Simulation summary

* U2Co3Si (P63/mmc), +2.4% biaxial strain in the (0001) plane: r2SCAN magnetic moment per atom 0.43 μ_B/atom
* UAl2 (Fd-3m): PBEsol+SOC magnetic moment per atom 0.63 μ_B/atom
* trigonal Sr3Fe3Si2NbO14 (P321), parallel magnetic moments: OFR2 magnetic moment per atom 0.65 μ_B/atom
* orthorhombic Co5Al7 (Amm2), [100]–[010] shear strain: +1.5%: PBEsol magnetic moment per atom 0.06 μ_B/atom
* Fe5Co2Ni5 (C2/m), +2.25% shear strain between [010] and [001]: PBEsol magnetic moment per atom 1.60 μ_B/atom
* monoclinic LaY2Co4Ga2 (C2/m), under uniaxial strain of +0.75% in the [001] direction: PBEsol magnetic moment per atom 0.08 μ_B/atom
* U2CoS5 (C2/c), +4.5% biaxial strain in the (001) plane: PBEsol+SOC magnetic moment per atom 0.51 μ_B/atom
* monoclinic NbCr2Se5S (Cm), under uniaxial strain of -0.5% in the [010] direction: r²SCAN+rVV10 magnetic moment per atom 0.58 μ_B/atom
* VFe2Pt2 (C2/m), +2% uniaxial strain along [010], other dimensions held: PBEsol (remark: doubtful) magnetic moment per atom 0.90 μ_B/atom
* tetragonal oxygen (O) (P4_2/mnm), at a pressure of 1.5 GPa: PBEsol+D3 magnetic moment per atom 1.00 μ_B/atom
* D019 WCo3 (P6_3/mmc), +2.4% biaxial strain in (0001), no Poisson relaxation: r2SCAN magnetic moment per atom 0.46 μ_B/atom
* tetragonal FeRh7 (I4/mmm): LDA magnetic moment per atom 0.34 μ_B/atom
* orthorhombic Gd2Ni8GaGe (Immm): PBEsol magnetic moment per atom 1.18 μ_B/atom
* trigonal MgInMnCl6 (P312): r2SCAN magnetic moment per atom 0.45 μ_B/atom
* tetragonal Sn2CoNi9 (P4/mmm): r2SCAN magnetic moment per atom 0.42 μ_B/atom
* rhombohedral Sc2MnZrO6 (R3): r²SCANh magnetic moment per atom 0.50 μ_B/atom